When Ge3SeTe2 (space group P3m1) (biaxially strained by +2.4% in the (0001) plane) is calculated with DFT (LDA), the lowest optical phonon frequency at Γ (imaginary shown as negative) is 31.40 1/cm.
When TaTiRu3 (space group Cmcm) is calculated with DFT (r2SCAN), the lowest optical phonon frequency at Γ (imaginary shown as negative) is 76.89 1/cm.
We ran SevenNet-l3i5 (machine-learned potential) on MoPt2Ag (space group P4/mmm) and found that its lowest optical phonon frequency at Γ (imaginary shown as negative) is 56.31 1/cm.
When RbF2 (space group I4/mmm) (+1% axial strain in the [100] direction) is calculated with DFT (PBEsol), the lowest optical phonon frequency at Γ (imaginary shown as negative) is 87.94 1/cm.